DFT results

| Crystal | System | Functional | Remark | E$_{c}$,int from the path's maximum slope, forward direction [MV/cm] | Intrinsic coercive field from max. dE/dP along the path, backward switching [MV/cm] |
|---|---|---|---|---|---|
| polar orthorhombic (Pca21) Hf$_{0.5}$Zr$_{0.5}$O$_{2}$ with Sr on 6.25% of the cation sites and compensating vacancies on 3.12% of the O sites | (001) thin film, in-plane biaxial strain 0%, one Hf$_{15}$Zr$_{15}$Sr$_{2}$O$_{62}$ quasirandom supercell, homogeneous ferroelectric switching along the Pbcm path in which O²⁻ penetrates the cation planes | r2SCAN+rVV10 | this method missed its lab check; real films switch at far lower fields | 17.1 | 17.4 |
| polar orthorhombic (Pca21) Hf$_{0.75}$Zr$_{0.25}$O$_{2}$ with Al on 6.25% of the cation sites and compensating vacancies on 1.56% of the O sites | no applied stress, one quasirandom Hf$_{23}$Zr$_{7}$Al$_{2}$O$_{63}$ supercell, single-domain homogeneous reversal by way of the T phase (P4_2/nmc) | DFT (LDA) | the same calculation in r2SCAN+rVV10 missed its lab check; the tetragonal structure is distorted; real films switch at far lower fields | 11.0 | 7.7 |